Calculated properties

anatase TiO2 [I41/amd], Bi on Ti's site, charge 0, spin 1/2, about D2d symmetry, nucleus: Ti with 6 O at 1.89 to 2.04 Å, 3.85 Å from the atom with the most spin, mean of 4 alike | r2SCAN on HSE06 geometries (remark: this charge is never the stable one; in a test radical the isotropic part was over 25% off the all-electron value) | ⁴⁷Ti Fermi contact term a_iso 0.24 MHz | ⁴⁷Ti anisotropic hyperfine coupling b (A∥ = a + 2b) 0.47 MHz
wurtzite aluminum nitride [P63mc], Si_Al–Ti_Al complex, charge 0, spin 1, about C1 symmetry, nucleus: Ti with 4 N at 2.06 to 2.18 Å, part of the defect and with the most spin | r2SCAN on HSE06 geometries (remark: transition-metal guests' couplings missed their lab check; much of the isotropic part may be the PAW potential's error; the orbital term is left out, and may be large; in a test radical the isotropic part was over 25% off the all-electron value) | ⁴⁷Ti Fermi contact term a_iso 13.2 MHz
monoclinic HfO2 [P21/c], Lu on Hf's site next to Ti on Hf's site, charge 0, spin 1/2, about C1 symmetry, nucleus: Ti with 7 O at 1.82 to 2.24 Å, part of the defect, 2.08 Å from the atom with the most spin | HSE06 hybrid DFT (remark: transition-metal guests' couplings missed their lab check; much of the isotropic part may be the PAW potential's error; the orbital term is left out, and may be large) | ⁴⁷Ti Fermi contact term a_iso 3.26 MHz